| Formula | Theory | Remark | E_segr vs the solute in its ground-state site in bulk Rh (<0 = bound) [eV] |
|---|---|---|---|
| Ta diffusion along the Σ7(321)[-111] STGB in fcc Rh | RPBE | the same calculation in r2SCAN missed its lab check | -0.05 |